At the transition-state theory on rev-vdW-DF2//r2SCAN+rVV10 level, the reaction Ru(tmm)(CO)3 → Ru(tmm)(CO)2* + CO* (Ru(tmm)(CO)3 = tricarbonyl(trimethylenemethane)ruthenium) at a full inhibitor layer of CF3COOH (bound by CF3COOH → C2O2F3* + ½ H2; 6.3 per nm²) on bare Ru(0001) (1.57 nm² cell, gas at 10 Pa) (remark: not checked against measurements; a structure isn't fully relaxed; a surface atom is drawn up, over an unknown barrier; from a constrained structure, not a true saddle; its electronic state is in doubt; other bonds change too; the final products' energy is unknown; the inhibitors move aside, over an unknown barrier; the top may be a constrained point on the way into the layer; with estimated vibrations) shows a log10 of the net rate per site in s⁻¹, ignoring competing reactions (150 °C) of -71.9, a log10 of the net rate per site in s⁻¹, ignoring competing reactions (250 °C) of -58.4 and a log10 of the net rate per site in s⁻¹, ignoring competing reactions (350 °C) of -49.2. At the transition-state theory on rev-vdW-DF2//r2SCAN+rVV10 level, the reaction [C4H10O3P]* + Ru(PhEt)(Et-chd) → [C4H10O3P]Ru(PhEt)* + Et-chd (Ru(PhEt)(Et-chd) = (1-ethyl-1,4-cyclohexadiene)(ethylbenzene)ruthenium) at a full inhibitor layer of butylphosphonic acid (bound by BuPO3H2 + OH* → PC4H10O3* + H2O; 3.4 per nm²) on OH-terminated amorphous SiO2 (4.1 OH nm⁻²) (1.45 nm² slab cell, gas phase at 10 Pa) (remark: not checked against measurements; no saddle was found; one patch of a glass that a learned potential made; the products lie above the transition state; the slab has a lower form; with estimated vibrations) shows a log10 of the net rate per site in s⁻¹, ignoring competing reactions (150 °C) of -30.2, a log10 of the net rate per site in s⁻¹, ignoring competing reactions (250 °C) of -23.6 and a log10 of the net rate per site in s⁻¹, ignoring competing reactions (350 °C) of -19.2. According to LAK on r2SCAN geometries, an O atom (neighbours Zn at 1.90 Å (which has 4 O), Zn at 1.94 Å (4 O), Zn at 1.99 Å (4 O), Zn at 2.27 Å (4 O); 2.21 Å from the defect) at an O vacancy (charge +1; the missing O was bonded to 1 Ga and 3 Zn; nearest metals Zn at 1.7 Å, Zn at 2.0 Å, Zn at 2.6 Å, Ga at 2.7 Å and Ga at 3.4 Å) in a-In–Ga–Zn–O with cation ratio In:Ga:Zn = 1:3:6 (remark: a learned potential made the glass; this form is never the stable one in HSE06) has a net s spin on the atom (in its PAW sphere) of 0.007 electrons and a net p spin on the atom (in its PAW sphere) of 0.043 electrons. According to binary-encounter-Bethe (BEB) theory on Hartree-Fock orbitals with an ωB97M-V threshold, gaseous BO (name: boron monoxide) (remark: not checked against measurements) has an electron-impact ionization rate coefficient (Maxwellian electrons, kT = 2 eV) of 2.2e-17 m³/s, an electron-impact ionization rate coefficient (Maxwellian electrons, kT = 3 eV) of 2.9e-16 m³/s, an electron-impact ionization rate coefficient (Maxwellian electrons, kT = 5 eV) of 2.6e-15 m³/s and an electron-impact ionization rate coefficient (Maxwellian electrons, kT = 10 eV) of 1.7e-14 m³/s. At the r2SCAN ΔSCF on r2SCAN+rVV10 geometries level, a surface O atom (bonded to 3 Mo, and to In of the adsorbate; level with the adsorbate-free surface's top heavy atom) beside intact adsorbed InMe3 on Mo(110)-(2×1) with 0.5 ML of O in threefold hollow sites (θ = 0.89 nm⁻²) (remark: its lab check passed, but had no case like this; at best metastable, as a reacted form is lower) shows a core-level O 1s binding energy (from the Fermi level, calibrated to one measured line) of 530.37 eV. According to r2SCAN, an O atom (neighbours Zn at 1.88 Å (which has 4 O), Zn at 1.93 Å (4 O), In at 2.07 Å (5 O); 3.32 Å from the defect) at an O vacancy (charge 0; the missing O was bonded to 3 In; nearest metals In at 1.8 Å, In at 1.9 Å, In at 2.3 Å, Zn at 3.1 Å and Zn at 3.2 Å) in amorphous indium zinc oxide with an atomic In:Zn ratio of 1:5 (remark: not checked against measurements; a learned potential made the glass; with the core hole its sign may differ) has an initial-state O 1s binding-energy shift (relative to its element's mean in the defect-free film) of -0.40 eV and an initial-state O 1s binding-energy shift (relative to the same atom without the defect) of 0.17 eV. According to HSE06, a Hf-on-Al substitution (Hf(Al)) in monoclinic GaAl7N8 (gallium aluminum nitride) (space group Cm, monoclinic) (atomically ordered alloy, substitution at the 4b Wyckoff site, 4 neighbouring N atoms, average site–N distance 1.89 Å) (remark: a lower state may be missing; a further charge may be stable; this method missed its lab check) has a highest stable charge of 1 e. At the ωB97M-V//ωB97X-D3(BJ) level, the gas-phase dissociation H2CN⁻ → HCN + H⁻ (parent molecule: methaniminyl radical) (remark: not checked against measurements) shows a dissociation energy at 0 K of 0.87 eV. According to DD-RSH-CAM, an Y-on-Al substitution (Y(Al)) in alpha-AlF3 has a distance from the Y atom to its nearest neighbour, F (charge +1) of 2.07 Å, a displacement of the Y atom from the lattice site (charge +1) of 0.11 Å, a distance from the Y atom to its nearest neighbour, F (charge 0) of 2.08 Å and a displacement of the Y atom from the lattice site (charge 0) of 0.01 Å. According to r2SCAN-D4/SMD//B3LYP-D4 with no outer waters, the aqueous conversion of [Hg(NH3)(H2O)5]²⁺ (distorted octahedral, singlet) to [Hg(NH3)(H2O)3]²⁺ (seesaw, singlet) (balancing H2O in the liquid state) (remark: not checked against measurements) has a standard Gibbs energy change at 25 °C of 1.3 kJ/mol. At the r2SCAN-D4//ωB97X-D3(BJ) level, the process WO2Cl2(g) + e⁻ → WOCl2(g) + O⁺(g) + 2e⁻ (remark: not checked against measurements; a ground state's spin is unsure) shows a thermochemical threshold energy at 0 K of 21.02 eV. At the PBEsol level, monoclinic (P21/c) Hf0.5Zr0.5O2 with Lu on 6.25% of the cation sites and compensating vacancies on 1.56% of the O sites (clamped to the polar phase's (001) plane at -2% biaxial strain, in its own lowest orientation, one quasi-random Hf15Zr15Lu2O63 cell) (remark: not checked against measurements) shows a mean static permittivity (at fixed strain) of 18.1, a static permittivity normal to the film (at fixed strain, with its long axis along the film's normal and its twofold axis in the film's plane) of 15.7, a mean optical permittivity of 5.10, a lowest principal static permittivity (at fixed strain) of 15.4, a middle principal static permittivity (at fixed strain) of 19.2 and a highest principal static permittivity (at fixed strain) of 19.8. According to RPBE//r2SCAN+rVV10, the reaction Ag* + Cl* + CH4(g) → Ag(CH3)* + HCl(g) at a top Ag atom (originally bonded to 4 Cl) on (100) facet of AgCl (1.81 nm² surface cell) (remark: not checked against measurements; includes a rearrangement of the surface; the whole slab distorted, so it may not be the real surface) has a reaction energy of the ligand's uptake of 1.57 eV. According to PBE0-D3(BJ)//ωB97X-D3(BJ), dissociative electron attachment to gas-phase PtBr(CO)2 yielding Br⁻ and Pt(CO)2 (remark: not checked against measurements) has a thermochemical threshold energy at 0 K of -1.53 eV. According to HSE06, a B-on-Si substitution (B(Si)) in orthorhombic N2 O1 Si2 (space group Cmc21, orthorhombic) (charge 0, spin 1/2, about C1 symmetry, nucleus: O with 2 Si at 1.62 to 1.64 Å, 2.77 Å from the atom with the most spin) has a principal ¹⁷O hyperfine value (smallest in size) of 0.48 MHz, a principal ¹⁷O hyperfine value (middle in size) of 0.56 MHz, a principal ¹⁷O hyperfine value (largest in size) of -11.8 MHz and a core-polarization part of the isotropic ¹⁷O hyperfine coupling of 3.18 MHz. According to HSE06, a Cl-on-O substitution next to a vacancy on the O sublattice (Cl(O)–V(O)) in α-Al2O3 (space group R-3c, rhombohedral) (charge 0, spin 1/2, about C1 symmetry, nucleus: O with 4 Al at 1.85 to 2.05 Å, 2.95 Å from the atom with the most spin) has an isotropic ¹⁷O hyperfine coupling a of -38.8 MHz, an axial ¹⁷O hyperfine coupling b (A∥ = a + 2b) of -5.30 MHz, a quadrupole coupling eQVzz/h of ¹⁷O of 2.76 MHz, a field-gradient asymmetry η of 0.40, a net spin on the atom (in its Voronoi cell) of 0.040 electrons and a net s spin on the atom (in its PAW sphere) of 0.004 electrons. According to scalar-relativistic PBE0, the palladium–cesium neutral-atom pair in isolation (lowest-lying state found, measured from the free-atom dissociation limit) (remark: not checked against measurements) has an interaction energy (1.4 Å apart) of 44.17 eV, an interaction energy (1.5 Å apart) of 27.73 eV, an interaction energy (1.6 Å apart) of 17.04 eV, an interaction energy (1.8 Å apart) of 5.576 eV, an interaction energy (2 Å apart) of 0.902 eV and an interaction energy (2.2 Å apart) of -0.837 eV. At the LDA on r2SCAN geometries level, slip by 1/2[1-10] on (001) in TiGe2 (space group Fddd) (between atomic planes 2.19 Å apart, axes b < a < c) (remark: not checked against measurements) shows a unstable stacking fault energy (also relaxed sideways) of 1206 mJ/m². At the r2SCAN+rVV10 level, Ge-substituted wurtzite AlN (cation-site fraction 6.25%) with compensating cation vacancies (cation-site fraction 2.08%) (fully relaxed, single Al44Ge3N48 SQS) shows a static permittivity perpendicular to c (at fixed strain) of 7.94 and a static permittivity along c (at fixed strain) of 9.90. According to LDA, anatase TiO2 with 4 Mg for Ti and 8 Ta for Ti in 12 formula units (lowest arrangement found, stress-free, space group P-1, the ideal anatase cell's axes a ≤ b) (remark: the same calculation in r2SCAN+rVV10 missed its lab check) has a soft-mode frequency along a of 75 cm-1, a soft-mode frequency along b of 131 cm-1, a soft-mode frequency along c of 346 cm-1, a soft-mode share of the ionic permittivity along a of 0.12, a soft-mode share of the ionic permittivity along b of 0.26 and a soft-mode share of the ionic permittivity along c of 0.24. According to HSE06, a vacancy on the In sublattice next to a vacancy on the P sublattice (V(In)–V(P)) in zinc-blende InP (space group F-43m, cubic) (lowest-energy structure taken separately for each charge) has a transition level above valence band (+1/0) of 0.29 eV, a pressure coefficient of the transition level's height above the valence band (+1/0) of -46 meV/GPa and a pressure coefficient of the transition level's depth below the conduction band (+1/0) of 134 meV/GPa. At the PBEsol (partly with r2SCAN force constants) + T-matrix and Boltzmann transport level, a Gd-on-Ga substitution (Gd(Ga)) in wurtzite GaN (neutral charge state, defect density 1×10²⁰ cm⁻³) (remark: the same calculation in r2SCAN missed its lab check; from a small supercell, whose images affect the defect strongly) shows a mean phonon-defect scattering rate from the mass change alone (1 THz) of 0.086 ns⁻¹, a mean phonon-defect scattering rate from the mass change alone (1.5 THz) of 0.52 ns⁻¹, a mean phonon-defect scattering rate from the mass change alone (2 THz) of 2.2 ns⁻¹, a mean phonon-defect scattering rate from the mass change alone (3 THz) of 35 ns⁻¹, a mean phonon-defect scattering rate from the mass change alone (4 THz) of 71 ns⁻¹ and a mean phonon-defect scattering rate from the mass change alone (6 THz) of 27 ns⁻¹. According to LDA on r2SCAN+rVV10 geometries, an unsupported 6-cation-layer HfO2 (110) slab cleaved from the tetragonal P42/nmc phase (reference cell for hkl: 3.6 × 3.6 × 5.2 Å, adsorbate loading per face: 3 H2O per 26 Å²) (remark: not checked against measurements; some molecules are loosely bound and turn easily; sensitive to the arrangement of H) has a magnitude of the difference between its faces' vacuum levels of 0.01 eV. At the r2SCAN-D4//ωB97X-D3(BJ) level, the gas-phase dissociation Sn(CH2Ph)Cl3 → Sn(CH2Ph)Cl2 + Cl (remark: not checked against measurements) shows a bond dissociation energy at 0 K of 3.52 eV.